First-principles data

According to r2SCAN+rVV10, the (0001) surface of Fe2Co2Ge (R-3m) (12.4 Å film) (remark: doubtful: it includes the strain energy of another functional's geometry) has a surface energy of 2.68 J/m².
According to TASK, a (010)-oriented film of Cu₂SiS₃ (ca. 11 Å thick, in the ordered crystal's own setting) has an ionization potential of 4.61 eV.